First-principles data

According to RPBE, ordered S-for-N substitution (1 per 8 N sites) in aluminum nitride (AlN) (P6₃mc) (wurtzite structure, neutral Al8N7S cell of symmetry P3m1, in shear on (10-10) along [-12-10], other stresses relaxed) (remark: not checked against measurements; earlier instabilities weren't tested) has an ideal shear strength (ISS) taken as the first peak in true stress of 15.7 GPa, an engineering shear strain γ at the ideal shear strength of 22.6 % and a Δτ_ideal/τ_ideal(pure host) of -12.5 %. According to RPBE, ordered Zn-for-Si substitution (1 per 16 Si sites) in silicon (Si) (Fd3̄m) (neutral Si15Zn cell of symmetry F-43m, in shear on (111) along [11-2], other stresses relaxed) (remark: not checked against measurements; earlier instabilities weren't tested) has an ideal shear strength (ISS) taken as the first peak in true stress of 6.62 GPa, an engineering shear strain γ at the ideal shear strength of 31.5 % and a Δτ_ideal/τ_ideal(pure host) of -15.2 %.